- IrCu2 (space group P-3m1): PET-MAD-S 1.6 (machine-learned potential) lowest optical-branch frequency at the BZ center (negative for an imaginary mode) 86.04 cm-1
- Fr2BaSrF6 (space group Fm-3m), (111) plane strained biaxially by -2%: r2SCAN (remark: doubtful: the cell may not be fully relaxed) lowest optical-branch frequency at the BZ center (negative for an imaginary mode) -69.29 cm-1
- Ti3NbCN3 (space group P4mm): PBEsol lowest optical-branch frequency at the BZ center (negative for an imaginary mode) 160.1 cm-1
- Hf2Ru (space group P4/mmm), at the lattice parameters of Ta2Ru: GAM lowest optical-branch frequency at the BZ center (negative for an imaginary mode) 82.81 cm-1